Computed values

NbVGeC(20-21) in P63mc by DFT-r2SCAN → E_surf 2.03 J/m²
Sr4As2O(110) in I4/mmm by DFT-r2SCAN → E_surf 0.64 J/m²
TiFe14Al(010) in Cmmm by DFT-r2SCAN → E_surf 2.41 J/m²
InAl7As8(210) in F-43m by DFT-r2SCAN → E_surf 1.11 J/m²
La12Ni6Pb(321) in Im-3, ISPIN = 1 by DFT-r2SCAN → E_surf 0.86 J/m²
Lu3BO6(110) in Cmc21 by DFT-r2SCAN → E_surf 1.50 J/m²
Sc2SBr2(01-13) in P3m1 by r2SCAN+rVV10 (remark: perhaps lowered by a distortion) → E_surf 0.15 J/m²
MgHgSn2As4 in I-4, (100) surface by r2SCAN+rVV10 → E_surf 0.69 J/m²
ScZr3N4 in R-3m, (01-15) surface by DFT-r2SCAN → E_surf 2.01 J/m²
Ta3C2O(310) in C2/m by DFT-r2SCAN → E_surf 1.74 J/m²
LiHf3Si3(100) in C2/m by DFT-r2SCAN → E_surf 1.82 J/m²
Ta6Mo5Co in Immm, (001) surface by DFT-r2SCAN → E_surf 2.82 J/m²
NiCoS4(010) in P21/c by DFT-r2SCAN → E_surf 0.53 J/m²
LuNi4P2(301) in P42/mnm, ISPIN = 1 by DFT-r2SCAN → E_surf 1.90 J/m²
Ni3Sn4(20-1) in C2/m, ISPIN = 1 by DFT-r2SCAN → E_surf 1.04 J/m²
Ag2Al2TeS3 in C2, (101) surface by DFT-r2SCAN → E_surf 0.49 J/m²
Chevrel LiMo6Se8(2-1-13) by DFT-r2SCAN (remark: perhaps lowered by a distortion) → E_surf 0.39 J/m²
Ba4BiSbO in I4mm, (110) surface by r2SCAN+rVV10 → E_surf 0.58 J/m²
Ta3Nb(110) in Fm-3m by r2SCAN+rVV10 → E_surf 2.77 J/m²
V5Ru2Os in I4/mmm, (103) surface by r2SCAN+rVV10 → E_surf 3.53 J/m²
pyrite-type MgSe2(100) by DFT-r2SCAN → E_surf 0.39 J/m²
Nb4SiC3 in P63/mmc, (10-10) surface by DFT-r2SCAN → E_surf 1.99 J/m²
Sr2Mn2O5(110) in Pbam by DFT-r2SCAN → E_surf 1.27 J/m²
Cd2GeSe4(211) in I-42m by DFT-r2SCAN → E_surf 0.36 J/m²